First-principles data

optB88-vdW//r2SCAN+rVV10 gives the reaction Ru(tmm)(CO)3 → Ru(tmm)(CO)2* + CO* (Ru(tmm)(CO)3 = tricarbonyl(trimethylenemethane)ruthenium) at a full inhibitor layer of benzaldehyde (bound by benzaldehyde → C7H5O* + ½ H2; 2.5 per nm²), less one molecule per cell, on bare Ru(0001) surface (surface cell area 1.57 nm²) (remark: not checked against measurements; the inhibitors move aside, over an unknown barrier; the top may be a constrained point on the way into the layer) a transition-state energy relative to the separated reactants of -0.35 eV and a change in transition-state energy on inhibition, inhibited minus uninhibited, most favourable site on each surface of 2.80 eV.
rev-vdW-DF2//r2SCAN+rVV10 predicts that the reaction RuO4 → RuO4* (in which the surface's Si-N bond parts) at a full inhibitor layer of benzenethiol (bound by PhSH + NH2* → C6H5S* + NH3; 3.4 per nm²), less one molecule per cell, on amorphous Si3N4 with surface densities of 4.3 NH2 and 4.3 NH per nm² (surface cell area 1.16 nm²) (remark: not checked against measurements; a higher saddle may lie on the way; from a constrained structure, not a true saddle; its edge-sharing tetrahedra may be unusually reactive; one patch of a glass that a learned potential made; the slab has a lower form) has a transition-state energy relative to the separated reactants of 2.21 eV, a barrier height measured from the adsorbed state of 2.61 eV and a change in transition-state energy on inhibition, inhibited minus uninhibited, most favourable site on each surface of 1.88 eV.